DFT results

r2SCAN on HSE06 geometries predicts that Mg on Hf's site next to Y on Hf's site in monoclinic HfO2 (P21/c) (charge 0, spin 1/2, about C1 symmetry, nucleus: O with 1 O at 1.32 Å, 1 Hf at 2.29 Å and 1 Mg at 2.30 Å, with the most spin) has a Voronoi spin population of the atom of 0.402 electrons.
hybrid DFT (HSE06) predicts that a pair made of a C antisite on the Si site and Al substituting for Si in 4H-silicon carbide (P6_3mc) (4H polytype, charge 0, spin 1/2, on the quasi-cubic site of Si and the quasi-cubic site of Si, about C1 symmetry, nucleus: Si with 4 C at 1.87 to 1.94 Å, 1.94 Å from the atom with the most spin) has a Voronoi spin population of the atom of 0.006 electrons, a local s-channel spin population (PAW-sphere projection) of -0.003 electrons and an atomic d spin population ρd (PAW sphere) of 0.009 electrons.
hybrid DFT (HSE06) gives Ta substituting for Al in α-alumina (charge 0, spin 1, about C3 symmetry, nucleus: Al with 6 O at 1.84 to 1.98 Å, 3.57 Å from the atom with the most spin, mean of 3 alike) a Voronoi spin population of the atom of 0.004 electrons, a local s-channel spin population (PAW-sphere projection) of 0.002 electrons, a PAW-sphere p spin population of the atom of 0.002 electrons and an atomic d spin population ρd (PAW sphere) of 0.001 electrons.
hybrid DFT (HSE06) gives Au substituting for Si in zinc blende SiGe (an ordered alloy, charge 0, spin 1/2, about Cs symmetry, nucleus: Ge with 3 Si at 2.35 to 2.43 Å and 1 Au at 2.47 Å, 3.9 Å from the atom with the most spin) (remark: not the lowest state that a search found; the ground state is unsure; sensitive to the k-mesh) a Voronoi spin population of the atom of -0.076 electrons, a local s-channel spin population (PAW-sphere projection) of -0.008 electrons, a PAW-sphere p spin population of the atom of -0.047 electrons and an atomic d spin population ρd (PAW sphere) of 0.004 electrons.
DD-PBE0 on HSE06 geometries gives Nb on Zr's site next to Sr on Zr's site in monoclinic ZrO2 (P21/c) (charge 0, spin 1/2, about C1 symmetry, nucleus: Sr with 7 O at 2.34 to 2.47 Å, part of the defect, 2.38 Å from the atom with the most spin) (remark: this charge is never the stable one) a Voronoi spin population of the atom of 0.017 electrons.
hybrid DFT (HSE06) predicts that W on Hf's site next to a vacancy of Hf in HfZrO4 (Pc) (polar orthorhombic phase, Hf and Zr in alternate (001) planes, charge -3, spin 1/2, about C1 symmetry, nucleus: Zr with 7 O at 2.04 to 2.27 Å, 3.49 Å from the atom with the most spin) has a Voronoi spin population of the atom of 0.003 electrons, a local s-channel spin population (PAW-sphere projection) of 0.001 electrons and an atomic d spin population ρd (PAW sphere) of 0.002 electrons.
hybrid DFT (HSE06) predicts that a P antisite on the In site in indium phosphide (InP) (charge +1, spin 1/2, about C3v symmetry, nucleus: In with 4 P at 2.54 to 2.65 Å, 4.8 Å from the atom with the most spin, mean of 6 alike) (remark: its structure isn't quite that of the measured centre) has a Voronoi spin population of the atom of 0.001 electrons, a local s-channel spin population (PAW-sphere projection) of -0.001 electrons, a PAW-sphere p spin population of the atom of -0.002 electrons and an atomic d spin population ρd (PAW sphere) of 0.001 electrons.
DD-PBE0 on HSE06 geometries gives a pair made of a N vacancy and Li substituting for Al in aluminum nitride (AlN) (charge -2, spin 1/2, about Cs symmetry, nucleus: Al with 3 N at 1.92 to 1.96 Å, 2.99 Å from the atom with the most spin, mean of 2 alike) a Voronoi spin population of the atom of 0.154 electrons.
PBEsol on HSE06 geometries gives the Bi–vacancy pair (E center) in germanium (Ge) (at the measured lattice, charge 0, spin 1/2, about Cs symmetry, nucleus: Ge with 4 Ge at 2.44 to 2.46 Å, 4.18 Å from the atom with the most spin, mean of 2 alike) (remark: probably depends on the cell's size; sensitive to the k-mesh) a Voronoi spin population of the atom of 0.015 electrons.